First-principles data

According to r²SCAN+rVV10 with HSE06 band edges, Co substituting for Zn (Co_Zn) in ordered ZnTe₀.₇₅Se₀.₂₅ (P4̄3m) (at the defect's most favorable μ limit) has a ΔHf (EF = E_VBM + Eg/2) of 0.40 eV.

At the HSE level, BaNi₂(AsO₄)₂(0001) (R3̄) (half a layer of Ba termination above O, from the bulk band edges) shows an IP of 5.94 eV.

At the r²SCAN with HSE06 band edges level, S substituting for F (S_F) in cubic perovskite KMgF₃ (remark: further charges may be stable) shows a ZPL energy for hole capture by the -1 charge state of 5.33 eV, a lattice relaxation energy for hole capture by the -1 charge state of 1.22 eV, an average phonon energy ⟨ħω⟩ for hole trapping at a defect of charge -1 of 55 meV, a lower bound to the Huang-Rhys S factor for hole capture at a centre in charge state -1 of 22.3, a ΔEb (classical, nonradiative hole capture, q = -1) of 3.46 eV and a photoluminescence peak energy for radiative recombination of a valence-band hole with the defect in charge state -1 of 4.11 eV.

At the r²SCAN+U level, a neutral Fe monovacancy (V_Fe) in trirutile Fe₂TeO₆ (iron-rich environment) shows an E_form of 9.01 eV.